DFT results

Sn4GeS4Se (space group R3m)
functional: N12
formation energy: -0.32 eV/atom

TiFeN (space group P4/nmm), spins parallel
functional: DFT-PBEsol
volume: 10.0 Å³/atom

Ni3Sn2Sb (space group P4/mmm)
functional: rSCAN
remark: doubtful
density of states within about 0.2 eV of the Fermi level: 0.399 states/eV per atom

Sc3TiSn2N2 (space group P3m1)
functional: SevenNet-l3i5 (machine-learned potential)
volume: 16.6 Å³/atom

NbCoNi2Al4 (space group P4/mmm)
functional: DFT-PBEsol
density of states within about 0.2 eV of the Fermi level: 0.429 states/eV per atom
spin polarisation near the Fermi level: -8.45 %
largest spin moment on one atom: 0.842 μB

TiCoNiAl (space group P4/nmm)
functional: optB86b-vdW
density of states within about 0.4 eV of the Fermi level: 0.809 states/eV per atom

VIrCoGa (space group F-43m)
functional: DFT-r2SCAN
net magnetic moment: 0.50 μB/atom

Ir4CuZnGa2 (space group P4/mmm)
functional: rMS-RPBEl
formation energy: -0.22 eV/atom

Cr3Hf2Ta3C8 (space group P2/m), +4.5% uniaxial strain along [001]
functional: HISS
net magnetic moment: 0.50 μB/atom

CaLaCu2Pb2 (space group P-3m1)
functional: DFT-r2SCAN
lattice constant a: 4.643 Å
lattice constant c: 7.900 Å
density: 8.113 g/cm³
mean distance to the nearest neighbour: 2.887 Å

V4Mo3Ir (space group P4/mmm)
functional: DFT (LDA)
reflectance at 589 nm: 65.64 %
refractive index at 589 nm: 3.528
extinction coefficient at 589 nm: 4.536
refractive index at 193 nm: 0.848
extinction coefficient at 193 nm: 2.893

HfGeN2O (space group Cc), -1.5% biaxial strain in the (001) plane, other dimensions held
functional: GW (G₀W₀@r2SCAN)
theoretical band gap: 5.00 eV

Ca2Ti2SnO8 (space group C2/m), +3% uniaxial strain along [001], other dimensions held
functional: DFT-r2SCAN
remark: doubtful: two programs disagree under PBEsol
energy relative to the unstrained cell: 9.284 meV/atom

MoFe3B4 (space group Pm)
functional: DFT-r2SCAN
theoretical band gap: 0.00 eV

MnHg3Se4 (space group P-43m), +0.5% biaxial strain in the (111) plane
functional: r2SCAN+rVV10
net magnetic moment: 0.62 μB/atom

CsYHgSe3 (space group Cmcm), +1.5% uniaxial strain along [010]
functional: rSCAN
theoretical smallest direct gap: 1.804 eV
experiment: unstrained CsYHgSe3 (orthorhombic, Cmcm): band gap = 2.54 eV (single crystal, (001) face, measured on (001) crystal face)

GeC (space group Imm2)
functional: vdW-DF2
density of states within about 0.2 eV of the Fermi level: 0.244 states/eV per atom

ScV2 (space group P6/mmm)
functional: DFT-PBEsol
elastic Debye temperature: 387.7 K

Pt9AlSn2 (space group P4/mmm)
functional: MACE-MPA-0 (machine-learned potential)
shear modulus (Hill average): 59.95 GPa
Young's modulus (Hill average): 164.5 GPa
elastic constant C11: 272.2 GPa
elastic constant C12: 183.4 GPa
elastic constant C13: 183.2 GPa
elastic constant C33: 281.1 GPa

K3GaH2F4 (space group C2/m)
functional: DFT-PBEsol
lowest optical phonon at the zone centre (negative if imaginary): 46.77 cm⁻¹
mean electronic relative permittivity: 2.304
long-wavelength refractive index (mean over directions): 1.518

ZnSc2Zr (space group P4/mmm)
functional: SevenNet-l3i5 (machine-learned potential)
lowest optical phonon at the zone centre (negative if imaginary): 89.54 cm⁻¹

HfMoNb (space group I4mm)
functional: DFT-r2SCAN
density: 11.11 g/cm³
mean distance to the nearest neighbour: 2.780 Å
lattice constant a: 3.290 Å
lattice constant c: 10.14 Å
shortest distance from Mo to another atom: 2.723 Å

Fe3Co4Mn3 (space group P3m1), on the lattice of Fe3Co4Pd3
functional: DFT-r2SCAN
net magnetic moment: 2.69 μB/atom

C9H5N (space group P-1), +1.5% biaxial strain in the (001) plane, other dimensions held
functional: LC-ωPBE
theoretical band gap: 9.12 eV